Computed values

optB88-vdW gives an ultrathin sheet of BiSbTe₃ in R3̄m, no. 166 (1 layer) (remark: doubtful: it includes the strain energy of another functional's geometry) an E_f of -0.1 eV per atom.
SevenNet-0 (machine-learned potential) gives Hf₆In₅ in P6₃/mmc, no. 194 a C44 of 28.47 GPa and a Γ-point frequency of the computational cell's topmost phonon branch of 161.9 cm⁻¹.
PET-OMat-S (machine-learned potential) predicts that AuCuSn₂ in Imm2, no. 44 has a B_0 of 75 GPa.
EAM (force field) predicts that the (112̄0) face of CoCu in P6̄m2, no. 187 (4.9 Å film) has a γ_surf of 2.0 J m-2.
DFT-PBEsol predicts that an ultrathin sheet of Sn₃TeSe₅ (remark: doubtful) has an E_vac − E_CBM of 5.2 eV.
DFT (LDA) predicts that the (10-10) surface of WN in P63mc (5.0 Å film) has an average nearest-neighbour interatomic distance of 1.894 angstrom, a slab thickness between the outermost nuclei of 3.409 angstrom and a min. internuclear distance of 1.894 angstrom.
DFT-PBEsol gives the (010) face of β-NaFeO2-type MgSiN₂ (16.2 Å film) a γ_surf of 2.1 J m-2.
DFT-r2SCAN predicts that the (112̄0) face of ordered In₀.₅Ga₀.₅P in P3m1, no. 156 (8.0 Å film) has an average nearest-neighbour interatomic distance of 2.380 angstrom, a slab thickness between the outermost nuclei of 6.665 angstrom and a min. internuclear distance of 2.300 angstrom.
SevenNet-0 (machine-learned potential) gives Ba₂Pd₄BiAs₃ in I4mm, no. 107 a polycrystalline shear modulus in the Voigt-Reuss-Hill approximation of 10.59 GPa, a VRH Young's modulus of 28.84 GPa, a Γ-point frequency of the computational cell's topmost phonon branch of 201.2 cm⁻¹, a formation energy referenced to the P4/mmm phases of BaPd₂As₂ and BaPd₂Bi₂ of 19.27 meV/atom and a Poisson's ratio (Voigt–Reuss–Hill average) of 0.362.
DFT-PBEsol predicts that a neutral O interstitial in wurtzite CdTe in P63mc (36-atom cell) has a maximum change in position of a host atom of 0.987 angstrom.
DFT-PBE predicts that the (010) face of C54 TiGe₂ in Fddd, no. 70 (6.5 Å film) has a γ_surf of 1.2 J m-2.
r²SCAN+D3(BJ) predicts that a neutral Hf vacancy in monoclinic HfO2 in P21/c (24-atom cell) has a net μ_spin per cell of 4 μ_B and a max. atomic spin moment m_s of 0.753 μ_B.